formula	symmetry	case	method	remark	result	measured
Cu2ZnSiS2Te2	C2	-	HSE12s	-	calculated Eg (direct) 1.919 eV; optical transition energy (median) 5.605 eV	-
Cd1 Hg1 S1 Te1	R3m	+2% isotropic strain within the (0001) plane	M08-SO	-	calculated Eg (direct) 1.640 eV	-
C16H8N2	P-1	-	DD-PBE0	-	calculated Eg (direct) 3.250 eV	-
K1 Sc1 Te2	P63/mmc	-	mTASK	-	calculated Eg (direct) 2.362 eV	-
Cl4 I2 Na2 Sn1	I4/mmm	-	evGW0@r²SCAN	-	calculated Eg (direct) 4.253 eV; optical transition energy (median) 10.23 eV	-
C12H10P2Te2	P1	-	SOGGA11-X	-	calculated Eg (direct) 3.182 eV	-
O3 Si1 Zn1	R3c	-	vdW-DF	-	calculated Eg (direct) 3.532 eV	-
Al1 Bi1 Se1	Pnma	-	evGW0@PBEsol	-	calculated Eg (direct) 1.473 eV; optical transition energy (median) 4.196 eV	-
Be1 Cd6 Te7	R3	lattice parameters set to BeHg6Te7 values	HSEsol	-	calculated Eg (direct) 1.744 eV	-
CdZnTe2	R3m	-3% biaxial strain in the (0001) plane	vdW-DF-cx+U	-	calculated Eg (direct) 0.770 eV	-
Fr3Cs2AgSbP	R3m	-	r2SCAN	-	calculated Eg (direct) 1.412 eV	-
Br2 O6 Sb4 Sr1	I4/mmm	-	HISS+SOC	-	calculated Eg (direct) 1.948 eV	-
S1 Se7 Sn3 Ti1	Cm	-	r²SCAN+SOC	doubtful: the gap is so narrow that the bands may be crossed or inverted	calculated Eg (direct) 0.585 eV	-
Au2 K2 Se4 Ti1	C222	-	B3PW91	-	calculated Eg (direct) 2.574 eV; optical transition energy (median) 5.715 eV	-
S1 Se3 Si1 Sn1	P21/m	lattice parameters set to SnGeSSe3 values	HSE06+D3	-	calculated Eg (direct) 1.560 eV	-
Br2 Ge1 I1	C2/m	3 GPa	evGW0@r²SCAN	-	calculated Eg (direct) 4.437 eV	-
Cd1 I3 Na1	R-3	-	HSE06	-	calculated Eg (direct) 3.566 eV	-
Xe	Fm-3m	-	HSE06+D3	-	calculated Eg (direct) 7.383 eV; hole conductivity effective mass (directional harmonic mean) 1.981 m₀	Xe (solid, Fm-3m): band gap = 9.3 eV (55 K)
Re1 S1 Te1	F-43m	-	HSE06	-	calculated Eg (direct) 1.158 eV	-
Ag3 Fr1 Rb2 Sb2	R-3m	-	DD-PBE0	-	calculated Eg (direct) 1.823 eV	-
B2 Ca1 Se6 Sr2	C2/m	lattice parameters set to Ba2CaB2Se6 values	N12	-	calculated Eg (direct) 1.571 eV	-
Cd2 Mg1 Te6 Zn3	Cm	-	HSE06	-	calculated Eg (direct) 1.868 eV	-
Li2 Mg1 Na2 Te4 Zn1	Cm	ε_[010] = +1.2%, uniaxial	PBE0	-	calculated Eg (direct) 2.621 eV	-
C14H8Se2	P21/c	-	evGW@r²SCAN	-	calculated Eg (direct) 4.760 eV	-
Pb3SnS4	C2/c	-1.5% uniaxial strain along [001]	HSE03	-	calculated Eg (direct) 0.221 eV	-
Cd1 F6 Tl2 Zn1	Fm-3m	-	AM05	-	calculated Eg (direct) 3.999 eV	-
C13H6Se12	P-1	-	vdW-DF-cx	-	calculated Eg (direct) 0.697 eV	-
Ca1 Sb1 Te3	R-3	-	TASK	-	calculated Eg (direct) 1.603 eV	-
CH3N3O2Se	P-1	8 GPa	mBJ	-	calculated Eg (direct) 4.641 eV	-
In1 N3 W1	Pmc21	-	RS-DDH	-	calculated Eg (direct) 1.664 eV; optical transition energy (median) 4.412 eV	-
C4 Mg1 N8 Zn3	R-3m	-	DSH	-	calculated Eg (direct) 4.931 eV	-
Al1 Ga1 Mg1 S1 Se2 Te1	P1	-	r²SCAN0	-	calculated Eg (direct) 3.893 eV	-